{"compound": "lutetium selenide Lu6Se5", "space_group": "#12", "system": "+1.6% biaxial strain in the (001) plane, other dimensions held", "method": "r2SCAN", "remark": "doubtful", "strain energy [meV atom⁻¹]": 6.298}
{"compound": "AuSbO2", "space_group": "#166", "system": "-3% biaxial strain in the (0001) plane", "method": "MS1", "strain energy [meV atom⁻¹]": 9.853, "average in-plane stress (tensile positive) [GPa]": -2.850}
{"compound": "Lu2S3", "space_group": "Pnma", "system": "+2% uniaxial strain along [001], other dimensions held", "method": "PET-OMat-S (machine-learned potential)", "strain energy [meV atom⁻¹]": 2.604, "uniaxial tensile stress (negative in compression) [GPa]": 1.994}
{"compound": "SnPb2TeO4Br2", "space_group": "#38", "system": "+2.4% biaxial strain in the (100) plane", "method": "PET-OMat-S (machine-learned potential)", "strain energy [meV atom⁻¹]": 5.711, "average in-plane stress (tensile positive) [GPa]": 1.700}
{"compound": "alpha-TeVO4", "system": "+0.5% biaxial strain in the (100) plane", "method": "PET-OMat-S+D3(BJ) (machine-learned potential)", "strain energy [meV atom⁻¹]": 0.336, "average in-plane stress (tensile positive) [GPa]": 0.865}
{"compound": "Fe-Co-Cu-Au compound Fe2Co2Cu5Au3", "space_group": "#8", "system": "-1.5% biaxial strain in the (001) plane", "method": "EAM (force field)", "strain energy [meV atom⁻¹]": 1.206, "average in-plane stress (tensile positive) [GPa]": -1.075}
{"compound": "C5H5NTe3", "space_group": "#2", "system": "+2.4% biaxial strain in the (001) plane, other dimensions held", "method": "rVV10", "remark": "doubtful: the cell isn't fully relaxed", "strain energy [meV atom⁻¹]": 1.409, "average in-plane stress (tensile positive) [GPa]": 0.357}
{"compound": "MgPbSSe", "space_group": "#160", "system": "+2.4% uniaxial strain along [0001]", "method": "PBEsol", "strain energy [meV atom⁻¹]": 3.002, "uniaxial tensile stress (negative in compression) [GPa]": 1.800}
{"compound": "MnB4", "space_group": "Immm", "system": "+4.5% shear strain between [001] and [100]", "method": "SevenNet-l3i5 (machine-learned potential)", "strain energy [meV atom⁻¹]": 7.549, "τ [GPa]": 7.248}
{"compound": "potassium barium iridium oxide K2BaIrO4", "space_group": "#119", "system": "+2% biaxial strain in the (001) plane, other dimensions held", "method": "MACE-MPA-0 (machine-learned potential)", "strain energy [meV atom⁻¹]": 6.565, "average in-plane stress (tensile positive) [GPa]": 2.747}
{"compound": "Hf2TlC MAX phase", "system": "+3% uniaxial strain along [0001], other dimensions held", "method": "PET-OMAD-S (machine-learned potential)", "strain energy [meV atom⁻¹]": 10.39, "uniaxial tensile stress (negative in compression) [GPa]": 6.150}
{"compound": "barium gold bismuth phosphide Ba4Au2BiP", "space_group": "#47", "system": "+1.12% shear strain between [001] and [010]", "method": "r2SCAN", "strain energy [meV atom⁻¹]": 0.220, "τ [GPa]": 0.185}
{"compound": "Mn-Ni compound Mn3Ni5", "space_group": "#65", "system": "+1% uniaxial strain along [010]", "method": "PET-OMat-S (machine-learned potential)", "strain energy [meV atom⁻¹]": 0.394, "uniaxial tensile stress (negative in compression) [GPa]": 1.123}
{"compound": "copper germanide Cu8Ge", "space_group": "#139", "system": "+1% biaxial strain in the (001) plane, other dimensions held", "method": "PET-MAD-S 1.6 (machine-learned potential)", "strain energy [meV atom⁻¹]": 1.932, "average in-plane stress (tensile positive) [GPa]": 2.557}
{"compound": "ordered Ge0.375Sn0.375Si0.25", "space_group": "#8", "system": "+1.5% biaxial strain in the (001) plane", "method": "r2SCAN", "strain energy [meV atom⁻¹]": 3.806, "average in-plane stress (tensile positive) [GPa]": 1.609}
{"compound": "TaTiCo6", "space_group": "Pmm2", "system": "+1% biaxial strain in the (001) plane", "method": "EAM (force field)", "strain energy [meV atom⁻¹]": 1.938, "average in-plane stress (tensile positive) [GPa]": 2.471}
{"compound": "CsLaSn2O6", "space_group": "P4/mmm", "system": "-0.5% uniaxial strain along [001]", "method": "r2SCAN", "strain energy [meV atom⁻¹]": 0.402, "uniaxial tensile stress (negative in compression) [GPa]": -1.384}
{"compound": "sodium thallium niobium oxide Na2TlNbO4", "space_group": "#121", "system": "+2% biaxial strain in the (110) plane, other dimensions held", "method": "MACE-MPA-0+D3(BJ) (machine-learned potential)", "strain energy [meV atom⁻¹]": 3.296, "average in-plane stress (tensile positive) [GPa]": 1.500}
{"compound": "Rh-Ni compound Rh2Ni3", "space_group": "#71", "system": "+1.5% biaxial strain in the (001) plane", "method": "PET-OMat-S (machine-learned potential)", "strain energy [meV atom⁻¹]": 5.687, "average in-plane stress (tensile positive) [GPa]": 4.903}
{"compound": "Au-Ni compound Au7Ni2", "space_group": "#162", "system": "-1% uniaxial strain along [1-100]", "method": "EAM (force field)", "strain energy [meV atom⁻¹]": 0.516, "uniaxial tensile stress (negative in compression) [GPa]": -1.064}
{"compound": "Sr3Sb2O8", "space_group": "#166", "system": "-2% biaxial strain in the (0001) plane", "method": "PET-OMAD-S (machine-learned potential)", "strain energy [meV atom⁻¹]": 4.441, "average in-plane stress (tensile positive) [GPa]": -2.360}
{"compound": "Au-Ag-Ga compound Au2Ag2Ga", "space_group": "#127", "system": "-3% uniaxial strain along [110]", "method": "PBEsol", "remark": "doubtful", "strain energy [meV atom⁻¹]": 5.108}
{"compound": "zirconium platinum sulfide Zr2PtS6", "space_group": "#162", "system": "-1% biaxial strain in the (0001) plane", "method": "vdW-DF3-opt1", "strain energy [meV atom⁻¹]": 1.783, "average in-plane stress (tensile positive) [GPa]": -1.285}
{"compound": "double perovskite NaLa2TaO6", "system": "-0.5% biaxial strain in the (001) plane", "method": "r2SCAN", "strain energy [meV atom⁻¹]": 0.522, "average in-plane stress (tensile positive) [GPa]": -1.045}